Calculated properties

Q: What does r2SCAN give for rhombohedral ScAlN2 (space group R-3m) (under 7.5 GPa)?
A: The lowest ω_opt(Γ) (< 0 if imaginary) is 239.9 1/cm, the κl,avg (300 K) is 36.28 W/(m K), the lattice contribution to the thermal conductivity normal to the c axis at 300 K is 36.01 W/(m K), the c-axis phonon thermal conductivity κph at T = 300 K is 36.82 W/(m K) and the Tr(κL)/3 at 300 K with zero isotopic mass variance is 36.29 W/(m K).